Simulation summary

Formula & Space group & System & Functional & Remark & Result \\
\hline
Ca3Pt2Rh2Ge4 & C2/m & Sn substituting for Ge (3-fold site), 1 in 12 & r²SCAN & - & substitutional energy 0.48 eV \\
Zn5S3Te2 & R3m & sulfur-site phosphorus (PS) (site 3 of 3), substituted fraction x = 1/12 & LDA & - & computed largest eigenvalue gap in the neighborhood of the Fermi level 0.359 eV; computed HOMO-LUMO energy gap ΔE_HL 0.000 eV \\
W2Al & - & (11-20) slab, ~13 Å thick ({110} of the parent cubic lattice), outermost Al replaced by Ge & SG4 & - & density of states within about 0.2 eV of the Fermi energy 0.527 states/eV per atom \\
Sc3HfSn2C2(11-20) slab & P3m1 & 8.3 Å thick film & r²SCAN & - & mean nearest-neighbour distance 2.389 Å; slab thickness d between the centres of the outermost atoms 6.706 Å; shortest interatomic distance 2.103 Å \\
Cu3TeS3F & R3m & Se substituting for Te, 1 in 4 & HSE & - & substitutional energy 0.36 eV \\
Ir2RhAl3 & P4/mmm & neutral Ir vacancy, 24-atom cell & HSE & - & density of states within about 0.4 eV of the Fermi energy 0.208 states/eV per atom \\
RbSr2BiO5 & Immm & N substituting for O (6-fold site), 1 in 20 & r²SCAN & - & net magnetic moment of the simulation cell (spin only) 1 μB; largest atomic spin magnetic moment 0.737 μB \\
BiSb2As5Te6 & Pm & - & PBEsol+D3(BJ) & doubtful: it includes the strain energy of another functional's geometry & mixing energy relative to Bi3As5Te6 and Sb3As5Te6 in the Pm structure 1.985 meV/atom \\
Ga2Al2NP3(11-20) slab & P3m1 & 3.7 Å thick film & HSE & - & E_vac − E_CBM 3.22 eV \\
Mg3Ir2Ag & - & (110) slab, ~11 Å thick, indexed on the ordered crystal's axes, outermost Ag replaced by Au & GGA-PBEsol & - & computed energy gap 0.00 eV \\
wurtzite-stannite Cu2HgGeS4 & Pmn2_1 & germanium-site tin (SnGe), substituted fraction x = 1/4 & r²SCAN+SOC & doubtful: it includes the strain energy of another functional's geometry & substitutional energy 0.04 eV \\
IrCuIn4 & Fmmm & neutral indium vacancy (VIn), 24-atom host supercell & r²SCAN+SOC & - & density of states within about 0.4 eV of the Fermi energy 0.430 states/eV per atom \\